Computed values

Within r2SCAN+rVV10, a surface In atom (bonded to 4 O; 1.2 Å below the adsorbate-free surface's top heavy atom) beside the adsorbed product of the step O-H* + O-ZnEt* → (O)2Zn* + C2H6 (earlier: ZnEt2 binds at O-H and loses Et as C2H6) on a-InGaZnO4 functionalized with OH at 6.9 groups/nm² (coverage = 0.86/nm2) (remark: one small patch, and a learned potential made the glass; the surface is metastable, as it has a lower form; the product may have lower forms) is found to have a smallest bond length d(In–O) of 2.04 angstrom and a longest In-O bond distance of 2.20 angstrom.